1. Nb4TiC5 (R-3m): PBEsol cell volume per atom 10.8 A^3/atom
2. Al7As3Sb4 (R3): PET-MAD-S 1.6 (machine-learned potential) cell volume per atom 26.5 A^3/atom
3. MnFeZrGe2 (I-4m2): CHGNet 0.3.0 (machine-learned potential) cell volume per atom 15.3 A^3/atom
4. SrPbNb4O12 (P2/m): SevenNet-l3i5 (machine-learned potential) cell volume per atom 14.1 A^3/atom
5. La2ErAg (I4/mmm): PBEsol cell volume per atom 29.1 A^3/atom
6. CdMg4S3Te2 (Imm2): r2SCAN cell volume per atom 27.0 A^3/atom
7. Cu3AuS2 (R32), +4.5% uniaxial strain along [0001]: SevenNet-l3i5 (machine-learned potential) cell volume per atom 20.1 A^3/atom
8. Mg2ZrMoN4 (P2/m): SevenNet-0 (machine-learned potential) cell volume per atom 10.8 A^3/atom